Task: estimate the r2SCAN+rVV10 result for a single Ru adatom on the Pt(100) surface.
Answer: nearest-neighbour distance to Pt at the preferred adsorption site 2.53 angstrom, elevation above the unadsorbed surface's outermost atom at the energetically lowest site 1.55 angstrom, net atomic charge from Bader analysis at the most stable site 0.53 e and adatom spin moment magnitude (Hirshfeld) at the preferred adsorption site 2.72 Bohr magnetons